Computed values

Ba4Cu3ScO9 (space group Pm-3n) was studied in r2SCAN meta-GGA, where its principal component of the electric field gradient at the barium site equals -11.6 ×10²¹ V/m², its quadrupole asymmetry parameter for barium equals 0.00, its modulus of the barium nuclear quadrupole coupling e²Qq/h equals 66.2 MHz, its highest pure quadrupole resonance frequency of barium equals 33.1 MHz, its principal component of the electric field gradient at the copper site equals 4.75 ×10²¹ V/m² and its quadrupole asymmetry parameter for copper equals 0.28.
Within r2SCAN meta-GGA, Pd9SnSb2 (space group P4/mmm) is found to have a principal component of the electric field gradient at the tin site of -1.00 ×10²¹ V/m², a quadrupole asymmetry parameter for tin of 0.00, a principal component of the electric field gradient at the antimony site of 1.52 ×10²¹ V/m², a quadrupole asymmetry parameter for antimony of 0.00, a modulus of the antimony nuclear quadrupole coupling e²Qq/h of 20.0 MHz and a highest pure quadrupole resonance frequency of antimony of 5.99 MHz.
Within r²SCAN+U, Fe(H2PO4)3 (space group R-3c) is found to have a principal component of the electric field gradient at the phosphorus site of -2.96 ×10²¹ V/m² and a quadrupole asymmetry parameter for phosphorus of 0.61.
Within r2SCAN meta-GGA, La6FeGa2 (space group P-62m) is found to have a principal component of the electric field gradient at the iron site of -5.82 ×10²¹ V/m², a quadrupole asymmetry parameter for iron of 0.14, a principal component of the electric field gradient at the gallium site of 0.56 ×10²¹ V/m², a quadrupole asymmetry parameter for gallium of 0.09, a modulus of the gallium nuclear quadrupole coupling e²Qq/h of 2.33 MHz and a highest pure quadrupole resonance frequency of gallium of 1.17 MHz.
Within r²SCAN+rVV10, C12H12DyNaO12 (space group C2221) is found to have a principal component of the electric field gradient at the sodium site of -0.65 ×10²¹ V/m², a quadrupole asymmetry parameter for sodium of 0.26, a modulus of the sodium nuclear quadrupole coupling e²Qq/h of 1.64 MHz and a highest pure quadrupole resonance frequency of sodium of 0.831 MHz.
Zr2VPt9 (space group P4/mmm) was studied in r2SCAN meta-GGA, where its principal component of the electric field gradient at the zirconium site equals -0.14 ×10²¹ V/m², its quadrupole asymmetry parameter for zirconium equals 0.00, its modulus of the zirconium nuclear quadrupole coupling e²Qq/h equals 0.611 MHz, its highest pure quadrupole resonance frequency of zirconium equals 0.183 MHz, its principal component of the electric field gradient at the vanadium site equals 0.62 ×10²¹ V/m² and its quadrupole asymmetry parameter for vanadium equals 0.00.
K10Po4Se (space group I4/m) was studied in r²SCAN+rVV10, where its principal component of the electric field gradient at the polonium site equals -2.61 ×10²¹ V/m², its quadrupole asymmetry parameter for polonium equals 0.96, its principal component of the electric field gradient at the selenium site equals -0.012 ×10²¹ V/m² and its quadrupole asymmetry parameter for selenium equals 0.00.
Y2Cr4Ga3N3 (space group C2/c) was studied in r2SCAN meta-GGA, where its principal component of the electric field gradient at the yttrium site equals -2.31 ×10²¹ V/m² and its quadrupole asymmetry parameter for yttrium equals 0.37.
Within r²SCAN+rVV10, TlGa3I4 (space group Cmmm) is found to have a principal component of the electric field gradient at the thallium site of 1.21 ×10²¹ V/m² and a quadrupole asymmetry parameter for thallium of 0.90.
Sc2TiIn3 (space group Cmmm) was studied in r2SCAN meta-GGA, where its principal component of the electric field gradient at the titanium site equals -0.36 ×10²¹ V/m², its quadrupole asymmetry parameter for titanium equals 0.80, its modulus of the titanium nuclear quadrupole coupling e²Qq/h equals 2.17 MHz and its highest pure quadrupole resonance frequency of titanium equals 0.433 MHz.
Within r²SCAN+rVV10, Rb2LiInBi2 (space group Ibam) is found to have a principal component of the electric field gradient at the rubidium site of -1.45 ×10²¹ V/m², a quadrupole asymmetry parameter for rubidium of 0.06, a modulus of the rubidium nuclear quadrupole coupling e²Qq/h of 4.69 MHz, a highest pure quadrupole resonance frequency of rubidium of 2.35 MHz, a principal component of the electric field gradient at the lithium site of -0.052 ×10²¹ V/m² and a quadrupole asymmetry parameter for lithium of 0.58.
Within r2SCAN meta-GGA, Ba2Pt4Ge3Bi (space group P-4m2) is found to have a principal component of the electric field gradient at the barium site of 2.55 ×10²¹ V/m², a quadrupole asymmetry parameter for barium of 0.73, a modulus of the barium nuclear quadrupole coupling e²Qq/h of 14.5 MHz, a highest pure quadrupole resonance frequency of barium of 7.89 MHz, a principal component of the electric field gradient at the bismuth site of -39.7 ×10²¹ V/m² and a quadrupole asymmetry parameter for bismuth of 0.00.